DFT results

Task: estimate the r2SCAN result for Al5InP2As4 (P3m1) (-1% uniaxial strain along [1-100]).
Answer: volume 22.8 Å³/atom

Q: What does EAM (force field) give for Zr2Ta5 (I4/mmm)?
A: The volume is 19.2 Å³/atom.

Q: What does MACE-MPA-0+D3(BJ) (machine-learned potential) give for Zr2SOH2Br2 (Pm, monoclinic)?
A: The volume is 16.9 Å³/atom.

Task: estimate the MS1 result for LiNi2Co (P4/mmm, tetragonal).
Answer: volume 11.1 Å³/atom

Q: What does r2SCAN give for RaAgSH (P4/nmm)?
A: The volume is 22.4 Å³/atom.

Q: What does PET-OMat-S (machine-learned potential) give for ZnMnF4 (P1, triclinic) (remark: not the ground state)?
A: The volume is 12.8 Å³/atom.

Q: What does optPBE-vdW give for HfAl2ZnN4 (I-42m, tetragonal)?
A: The volume is 12.2 Å³/atom.

Q: What does PET-MAD-S 1.6 (machine-learned potential) give for W3VMn8 (P3m1) (-1.2% biaxial strain in the (0001) plane)?
A: The volume is 11.8 Å³/atom.

Q: What does HSE06 give for Ti6TaZr (Amm2, orthorhombic)?
A: The volume is 18.0 Å³/atom.

Task: estimate the PBEsol result for CoPd6Si7 (P4/mmm, tetragonal).
Answer: volume 13.3 Å³/atom

Task: estimate the PBEsol result for HgNaBr3 (Pm-3m, cubic).
Answer: volume 33.0 Å³/atom

Task: estimate the PET-OMAD-S (machine-learned potential) result for Sr2Ca2Bi2Se (I4/mmm) (at 4 GPa).
Answer: volume 31.6 Å³/atom

Q: What does MACE-MPA-0 (machine-learned potential) give for TiBa3O5 (P-43m, cubic)?
A: The volume is 20.4 Å³/atom.

Task: estimate the r²SCAN+SOC result for HfPd2In (P4/mmm) (+0.75% uniaxial strain along [100]).
Answer: volume 18.1 Å³/atom

Q: What does HSE06+D3 give for C6H6INO (P21, monoclinic) (at 1 GPa)?
A: The volume is 10.8 Å³/atom.

Q: What does r²SCAN+rVV10 give for CTe2 (P42/mnm, tetragonal) (at 2 GPa)?
A: The volume is 29.9 Å³/atom.

Task: estimate the SOGGA result for Al5N3Sb2 (I4/mmm, tetragonal) (remark: doubtful: it relaxed to a cell whose proportions differ from the given one's by over 8%).
Answer: volume 14.6 Å³/atom

Q: What does EAM (force field) give for Pt7Mo (I4/mmm, tetragonal)?
A: The volume is 15.2 Å³/atom.

Q: What does HSE06 give for C4H7I2NTe2 (Cc)?
A: The volume is 19.0 Å³/atom.

Task: estimate the revTPSS result for ordered W0.25Mo0.75 (Fm-3m, cubic) (at 5 GPa).
Answer: volume 15.3 Å³/atom

Task: estimate the PBEsol result for Sn4Ga2S (C2/m).
Answer: volume 23.2 Å³/atom

Task: estimate the HSE06 result for Cd2Hg2Te3S (P1).
Answer: volume 32.7 Å³/atom

Task: estimate the r2SCAN result for Cu2RhTi (I4/mmm, tetragonal) ([100] axis strained uniaxially by -3%).
Answer: volume 13.0 Å³/atom

Q: What does optPBE-vdW give for Ca2Zn5Al2 (P4/mmm)?
A: The volume is 20.7 Å³/atom.

Task: estimate the PBEsol result for FeYC2 (Amm2, orthorhombic).
Answer: volume 11.8 Å³/atom

Q: What does rVV10 give for WTiS3Se (R3m, rhombohedral)?
A: The volume is 19.7 Å³/atom.

Q: What does PBEsol give for Pb4PdPtBa2 (Amm2, orthorhombic)?
A: The volume is 27.8 Å³/atom.

Q: What does SevenNet-0 (machine-learned potential) give for Ni4Pd5 (Immm, orthorhombic) ([100] axis strained uniaxially by -1%)?
A: The volume is 13.5 Å³/atom.

Task: estimate the HSE03 result for Pt2ZnGe2 (P-3m1).
Answer: volume 16.9 Å³/atom

Task: estimate the PBEsol result for LaTaN2O (Fmmm) (+1.5% uniaxial strain along [100]).
Answer: volume 13.0 Å³/atom

Task: estimate the PET-OMat-S (machine-learned potential) result for ordered HfSe0.75S0.25 (C2, monoclinic).
Answer: volume 18.9 Å³/atom

Task: estimate the HSE06 result for V7Ta (I4/mmm, tetragonal).
Answer: volume 13.7 Å³/atom